Simulation summary

The 12 O atoms (those within 4 Å of the defect) at an O vacancy holding one H (charge -1; as H on metal; the missing O was bonded to 1 In and 2 Zn; nearest metals Zn at 1.9 Å, In at 2.2 Å, Zn at 2.4 Å, Ga at 3.0 Å and Zn at 3.5 Å) in InGaZnO4 in the amorphous state was studied in DFT (r2SCAN) (remark: not checked against measurements; a learned potential made the glass; metals trap two of the electrons, and in HSE06 such forms are almost never as stable as charge +1; without the cell's charged background, about 0.2 eV higher per unit of positive charge), where its mean O 1s binding energy shift in the initial-state approximation, relative to the same atoms without the defect equals -0.04 eV.